Simulation summary

cubic diamond (C), (Be_C–C_i) defect complex, charge -1, spin 1/2, about C1 symmetry, nucleus: C with 4 C at 1.44 to 1.57 Å, 2.26 Å from the atom with the most spin
functional: HSE06
remark: this charge is never the stable one
smallest-magnitude principal component of the carbon-13 HFC tensor: 62.1 MHz
intermediate-magnitude principal value of the ¹³C hyperfine tensor: 63.0 MHz
¹³C hyperfine principal value Azz (largest in magnitude): 79.3 MHz
core spin-polarisation contribution to the ¹³C Fermi contact term: -4.58 MHz

HfF4(100) facet, ligand transfer F* + AlCl2(CH3) → Cl* + AlFCl(CH3), which hands Cl to a top Hf atom (originally bonded to 6 F), 1.52 nm² cell
functional: r2SCAN+rVV10
length of the newly formed Cl-Hf bond in the product: 2.30 Å